| compound | system | theory | remark | quadrupole coupling C_Q of ¹¹⁵In [MHz] | field-gradient asymmetry η |
|---|---|---|---|---|---|
| a-InGaZnO$_{4}$ | In atom (bonded to 5 O at 2.08 to 2.29 Å), defect-free, quenched sample 1 | r²SCAN | such values missed their lab check, which had only other elements; a learned potential made the glass | 266 | 0.35 |